We ran PBEsol on r²SCAN geometries on Ir diffusing by the vacancy mechanism in trigonal Ni2Al3 in P-3m1 (substituting for Ni, as a complex with a vacant Ni site) (remark: the same calculation in r2SCAN missed its lab check) and found that its Ea for diffusion at constant cv is 2.97 eV.
When a surface Ta atom (bonded to 3 N, and to N of the adsorbate; 0.1 Å above the adsorbate-free surface's top heavy atom) beside reacted SiMe2(NMe2)2 (split into C4H12NSi (on Ta) and C2H6N (on Ta)) on bare θ-TaN(0001), ending in Ta (at a coverage of 1.12/nm²) is calculated with r²SCAN on r²SCAN+rVV10 geometries (remark: the surface is metastable, as it has a lower form; other products may be lower), the Ta Bader charge (ground state) is 1.02 e and the final-state partial charge on Ta from Bader analysis, including the charge of the core hole is 0.37 e.
When the point defect Li_i in cubic Al4Sb3As in P-43m (ordered alloy) is calculated with HSE06 + a hydrogenic model with r²SCAN's band mass (remark: a lower state may be missing; spin-orbit coupling matters here, and is left out; this method missed its lab check), the (+/0) level relative to the valence band maximum is 1.40 eV and the donor ionization energy (+/0) is 0.02 eV.
When an intermediate of the gas-phase oxidative addition Rh(EtCp) + PH3 → RhH(EtCp)(PH2) (spin triplet, original bonds retained alongside the new ones) is calculated with ωB97M-V//ωB97X-D3(BJ) (remark: not checked against measurements), the relative enthalpy ΔH at 298 K (isolated reactants taken as zero) is -101.1 kJ/mol.